Calculated properties

Formula & Symmetry & System & Functional & Result \\
\hline
SnWO5 & C2, monoclinic & - & HSE06 & calculated energy band gap 3.8 eV \\
ordered Hf0.25Zr0.75O2 & C222, orthorhombic & using the HfTi3O8 cell parameters & WC & CBM effective mass 0.48 m0 \\
Ga3NBi2 & P4/mmm & - & r2SCAN & DOS near EF (about ±0.2 eV) 0.422 states/eV per atom \\
Mn2NiO2F5 & P-1 & - & r2SCAN & net magnetic moment μ 0.9 μB/atom \\
HfScLiCuSn4 & Pmm2 & - & r2SCAN & V/N 20 Å^3/atom \\
H2Hg2O3 & P-3m1, trigonal & using the H2Cd2O3 cell parameters & r²SCAN+D3(BJ) & DOS near EF (about ±0.2 eV) 0.195 states/eV per atom \\
Ca2AlCrF10 & P-1, triclinic & under 6 GPa & HSE06 & a-axis lattice constant 5.009 Å; b 5.410 Å; length of lattice vector c 7.318 Å; crystallographic density Dx 3.408 g/cm^3; average nearest-neighbor distance 1.873 Å \\
Pd2AuMg & P42/mmc & +0.5% uniaxial strain along [110] & r2SCAN & a-axis lattice constant 6.499 Å; length of lattice vector c 6.046 Å; crystallographic density Dx 11.29 g/cm^3; average nearest-neighbor distance 2.719 Å; minimum first-shell coordination distance d_min of Pd 2.687 Å; longest Pd bond length in the first coordination shell 3.352 Å \\
VCu & P4/mmm, tetragonal & using the VNi cell parameters & HSE06 & DOS near EF (about ±0.2 eV) 0.682 states/eV per atom; average vF 5.219 10⁵ m/s \\
MgZr3O & Cmcm, orthorhombic & - & PBEsol & E_form -1.1 eV per atom \\
Ta2MoOs & Fm-3m, cubic & - & BEEF-vdW & V/N 16 Å^3/atom \\
Ti2PtCuAl2 & P-6m2, hexagonal & -0.8% axial strain in the [1-100] direction & EAM (force field) & V/N 16 Å^3/atom \\